DFT results

non-crystalline Ge-Se-Si-Te (26 at.% Se, 24 at.% Si and 23 at.% Te, balance Ge)
functional: r²SCAN with HSE06's shift
remark: a learned potential made the glass
refractive index n at λ = 1550 nm: 3.373

non-crystalline Si30.5Mg9.1O41.1N19.3
functional: DFT-r2SCAN
remark: a learned potential made the glass
static relative permittivity εr: 6.80

non-crystalline As-S-Sb (33 at.% S and 28 at.% Sb, balance As)
functional: r²SCAN with HSE06's shift
remark: a learned potential made the glass
refractive index n at λ = 1550 nm: 3.570

non-crystalline Se-Ge-Te (21 at.% Ge and 11 at.% Te, balance Se)
functional: DFT-r2SCAN
remark: a learned potential made the glass
static relative permittivity εr: 9.15

non-crystalline Nb-Hf-O (cation ratio Nb:Hf = 91:9)
functional: r²SCAN with HSE06's shift
remark: a learned potential made the glass
computed Tauc gap: 4.14 eV

non-crystalline tantalum hafnium strontium oxide (Ta0.6Hf0.22Sr0.18O2.12)
functional: DFT-r2SCAN
remark: a learned potential made the glass
static relative permittivity εr: 17.0

non-crystalline Si38.4Zr2O17.3N42.3
functional: DFT-r2SCAN
remark: a learned potential made the glass
static relative permittivity εr: 8.78

amorphous Sb27Ge22Sn15Te36
functional: r²SCAN+rVV10
remark: a learned potential made the glass
material density: 5.902 g/cc
modulus of elasticity: 30.9 GPa
average CN: 3.12
mean bond distance: 2.822 Å
formation energy: 0.0244 eV per atom

non-crystalline ITO (In:Sn = 93:7)
functional: r²SCAN+rVV10
remark: a learned potential made the glass
material density: 6.913 g/cc
modulus of elasticity: 116 GPa
mean coordination of the cations: 5.68
mean bond distance: 2.161 Å
formation energy: -1.78 eV per atom

amorphous Zr59Al34Ta7 oxide
functional: r²SCAN+rVV10
remark: a learned potential made the glass
material density: 5.041 g/cc
modulus of elasticity: 139 GPa
mean coordination of the cations: 5.84
mean bond distance: 2.034 Å
formation energy: -3.47 eV per atom

amorphous Zn66In18Ga16 oxide
functional: r²SCAN with HSE06's shift
remark: a learned potential made the glass
refractive index n at λ = 633 nm: 2.073

non-crystalline Hf21.9Mg19.4O49.9N8.8
functional: r²SCAN with HSE06's shift
remark: a learned potential made the glass
computed Tauc gap: 4.35 eV
refractive index n at λ = 633 nm: 2.019

non-crystalline silicon phosphorus zinc aluminum oxide (Si0.36P0.25Zn0.23Al0.16O1.815)
functional: r²SCAN+rVV10
remark: a learned potential made the glass
material density: 2.818 g/cc
modulus of elasticity: 59.2 GPa
mean coordination of the cations: 4.05
mean bond distance: 1.706 Å
formation energy: -2.61 eV per atom

non-crystalline lanthanum bismuth titanium silicon oxide (La0.36Bi0.3Ti0.23Si0.11O1.67)
functional: r²SCAN+rVV10
remark: a learned potential made the glass
material density: 6.300 g/cc
modulus of elasticity: 75.8 GPa
mean coordination of the cations: 5.79
mean bond distance: 2.263 Å
formation energy: -2.91 eV per atom

non-crystalline silicon hafnium aluminum oxide (Si0.39Hf0.36Al0.25O1.875)
functional: r²SCAN with HSE06's shift
remark: a learned potential made the glass
computed Tauc gap: 5.97 eV
refractive index n at λ = 633 nm: 1.726

amorphous Ge39As23Se38
functional: r²SCAN with HSE06's shift
remark: a learned potential made the glass; this method failed a lab check: Tauc gap, between like materials
computed Tauc gap: 0.881 eV

non-crystalline yttrium aluminum zirconium hafnium oxide (Y0.7Al0.11Zr0.1Hf0.09O1.595)
functional: DFT-r2SCAN
remark: a learned potential made the glass
static relative permittivity εr: 18.3

non-crystalline Si33.9Mg6.5O30.4N29.2
functional: r²SCAN+rVV10
remark: a learned potential made the glass
material density: 2.821 g/cc
modulus of elasticity: 155 GPa
mean coordination of the cations: 4.10
mean bond distance: 1.765 Å
formation energy: -1.96 eV per atom

non-crystalline zirconium lanthanum titanium oxide (Zr0.58La0.25Ti0.17O1.875)
functional: DFT-r2SCAN
remark: a learned potential made the glass
static relative permittivity εr: 24.7

amorphous La50Sr50 oxide
functional: r²SCAN with HSE06's shift
remark: a learned potential made the glass
computed Tauc gap: 4.24 eV
refractive index n at λ = 633 nm: 1.942

non-crystalline Si21.7Y11.1Al6.7O41.1N19.4
functional: r²SCAN with HSE06's shift
remark: a learned potential made the glass
computed Tauc gap: 4.92 eV
refractive index n at λ = 633 nm: 1.846

non-crystalline S-Se-Si (42 at.% Se and 14 at.% Si, balance S)
functional: r²SCAN+rVV10
remark: a learned potential made the glass
material density: 2.904 g/cc
modulus of elasticity: 10.6 GPa
average CN: 2.28
mean bond distance: 2.210 Å
formation energy: -0.181 eV per atom

non-crystalline silicon yttrium oxide (Si0.72Y0.28O1.86)
functional: DFT-r2SCAN
remark: a learned potential made the glass
static relative permittivity εr: 7.26

non-crystalline zirconium tantalum oxide (Zr0.59Ta0.41O2.205)
functional: r²SCAN+rVV10
remark: a learned potential made the glass
material density: 6.640 g/cc
modulus of elasticity: 124 GPa
mean coordination of the cations: 6.31
mean bond distance: 2.080 Å
formation energy: -3.39 eV per atom